{"formula": "loss of one H atom from adsorbed CH₂CCH₂ to the Ru(0001) surface, leaving CH₂CCH* and H*", "xc": "rev-vdW-DF2", "remark": "this method missed its lab check", "activation barrier from the adsorbed reactant [eV]": 0.41, "energy of the transition state relative to the gas-phase reactant [eV]": -2.17}
{"formula": "reaction MoCp(CO)2(NO)* → MoCp(CO)2* + NO* on Mo(110) precovered with 1.1 (Cp) per nm²", "case": "supercell area of 1.75 nm²", "xc": "r²SCAN+rVV10//rev-vdW-DF2", "remark": "the same calculation in rev-vdW-DF2 missed its lab check on clean surfaces' barriers; it may split as it lands; only an estimate, as no saddle converged", "activation barrier from the adsorbed reactant [eV]": 0.57}